Formula, Space group, Case, Method, Remark, "Lowest resonance frequency of phonon scattering from scattering phase shifts, sharp and broad resonances alike [THz]"
ZnInGaO4, "R3m, No. 160", "H incorporated on the O sublattice (HO), ordered model, (1 Ga + 3 Zn)-coordinated O site, charge +1", PBEsol (partly with r2SCAN force constants) + T-matrix, "not checked against measurements; the defect's scattering is probably a little low; a charged defect's resonance can depend on the cell's size; the real, disordered material conducts heat much less well", 2.5
4H-SiC, P63mc, "I on C's site, 4H polytype, hexagonal (h) C site, charge +3", r2SCAN + T-matrix, not checked against measurements; the defect's scattering is probably a little low; a charged defect's resonance can depend on the cell's size, 4.1